Calculated properties

Q: What does LDA give for a bilayer of α-In2Se3-type Al2Se3 (fourfold side down) on α-In2Se3-type Al2Se3 (fourfold side up) in AcBbA CbBaC stacking (sites lettered from the bottom, anions in capitals) (remark: not checked against measurements)?
A: The valence band maximum relative to the vacuum above is -6.627 eV and the conduction band minimum relative to the vacuum above is -5.230 eV.

Q: What does LAK on r2SCAN geometries give for AlSb (F-43m) at 6.25% Be occupancy of the Al site (1.1×10²¹ Be atoms per cm³) (periodic array of neutral dopants, at the undoped r2SCAN+rVV10 lattice, no spin-orbit coupling) (remark: the same calculation in HSE06 missed its lab check)?
A: The calculated change in the band gap on doping (between the host-like band edges) is -0.034 eV.

Task: estimate the ωB97M-V/SMD//B3LYP-D4 result for the second transition state in the aqueous cleavage of the Ge-O bond of Ge(OH)3-OSiH3 (a cluster model of SiGe's oxide) by F⁻ (2 further explicit waters, etchant at 1 mol/L, associative path; at this point: Ge-O breaks).
Answer: Ge-O Wiberg bond order (bond to the leaving group) 0.10, intrinsic atomic orbital charge on the central Ge 1.80 e and intrinsic atomic orbital charge on the leaving O -1.05 e

Q: What does r2SCAN+rVV10 give for a Ti adatom on Rh(110) (remark: this method missed its lab check on metal adatoms; the adatom is metastable, as it's lower once it enters or rearranges the surface; the slab's magnetism may be an artefact)?
A: The adsorption energy from the free atom (negative if bound) is -6.443 eV.

Task: estimate the r2SCAN+rVV10 result for the band of the antisymmetric C-H stretch of CH2 bonded to C and O (3 modes per cell) at the reacting site after the step O-H* + Hf(OEt)4 → O-Hf(OEt)3* + EtOH on α-cristobalite SiO2(101) with 4.9 single silanols per nm² (1.6 nm² cell) (remark: such values missed their lab check in r2SCAN+rVV10; the product may have lower forms).
Answer: harmonic wavenumber of the band's lowest mode 3012 cm-1, harmonic wavenumber of the band's highest mode 3024 cm-1, harmonic wavenumber (as seen by a field normal to the surface) 3023 cm-1 and harmonic wavenumber (as seen by a field parallel to the surface) 3018 cm-1

Task: estimate the ωB97M-V/C-PCM//B3LYP-D4 result for the aqueous cleavage of the Ti-O bond of Ti(OSiH3)2(OH)-OSiH3 (a cluster model of a silicate of Ti) by H3PO4 (3 further explicit waters, etchant at 1 mol/L, an alternative to the lowest path found, a path on which the metal first binds the new group) (remark: this method missed its lab check; rough, as a constrained structure stands in for a saddle; the metal has fewer neighbors than in many solids, so may react far more easily than its film; the metal may hold too few waters; ωB97M-V's barriers on metals are below measured ones; forms with a further bridge, which can be much lower, were left out).
Answer: Gibbs energy barrier at 25 °C (largest rise from the reactants or any minimum reached first) 58.9 kJ/mol

Task: estimate the RPBE-D3//r2SCAN+rVV10 result for SiH2Cl2 adsorbed on bare monoclinic ZrO2(001) (coverage 0.93 per nm², reacted: split into SiH2 (on O and Zr) and 2 × Cl (on Zr), 2 Si-Cl bonds opened) (remark: not checked against measurements; the surface is metastable, as it has a lower form; other products may be lower).
Answer: reactive adsorption energy from the gas (negative if exothermic) -2.52 eV

Task: estimate the PBEsol on HSE06 geometries result for Ta in an interstitial position (Ta_i) in α-Al2O3 (charge +1, spin 1, about S6 symmetry, nucleus: Al with 6 O at 1.82 to 2.01 Å, 2.87 Å from the atom with the most spin, mean of 6 alike) (remark: the isotropic part lacks core polarization).
Answer: isotropic ²⁷Al hyperfine coupling a 4.51 MHz and axial ²⁷Al hyperfine coupling b (A∥ = a + 2b) 0.69 MHz

Q: What does binary-encounter-Bethe (BEB) theory on Hartree-Fock orbitals with an ωB97M-V threshold give for gaseous ZnCl2(NMe3) (name: dichloro(trimethylamine)zinc) (remark: this method missed its lab check)?
A: The peak total electron-impact ionization cross section is 18.6 Å².

Task: estimate the transition-state theory on HSE06-D3(BJ)//r2SCAN+rVV10 result for the reaction SbH* → Sb* + H* (decomposition of an adsorbed fragment; the group's H moves to a surface Ge atom that is bonded to its site) bridging neighbouring atoms of two dimers in one row (Si and Si) on otherwise clean Si0.5Ge0.5(001)-2×1, strained to the lattice of Si (−2.0%) (2.36 nm² cell) (remark: r2SCAN+rVV10 missed its lab check on barriers; one random arrangement of the alloy; the reference surface relaxed to a lower form).
Answer: log10 of the rate constant of crossing the barrier in s⁻¹ (400 °C) 7.7, log10 of the rate constant of crossing the barrier in s⁻¹ (600 °C) 8.9, log10 of the rate constant of crossing the barrier in s⁻¹ (800 °C) 9.6 and log10 of the rate constant of crossing the barrier in s⁻¹ (1000 °C) 10.1

Q: What does HSE06 ΔSCF on r2SCAN geometries give for an O atom (neighbours Ga at 1.94 Å (which has 4 O), In at 2.22 Å (5 O), In at 2.22 Å (5 O), In at 2.30 Å (6 O); 1.67 Å from the defect) at an O vacancy (charge +2; the missing O was bonded to 2 In, 1 Ga and 1 Zn; nearest metals In at 2.0 Å, Ga at 2.1 Å, In at 2.6 Å, Zn at 2.8 Å and Zn at 3.2 Å) in amorphous In-Ga-Zn-O (In:Ga:Zn = 3:1:2) (remark: not checked against measurements; a learned potential made the glass; includes a lasting rearrangement of the glass; without the cell's charged background, about 0.2 eV higher per unit of positive charge)?
A: The core-level O 1s binding-energy shift (relative to its element's mean in the defect-free film) is 0.81 eV.

Q: What does r²SCAN give for Sb-doped diamond (Fd-3m) with [Sb] = 1.4×10²¹ cm⁻³ (0.781 at.% on C sites) (periodic array of neutral dopants, at the undoped r2SCAN lattice) (remark: not checked against measurements)?
A: The change from spin-orbit coupling in the Fermi level's depth in the band (undoped host with as many electrons in rigid bands) is 0.000 eV.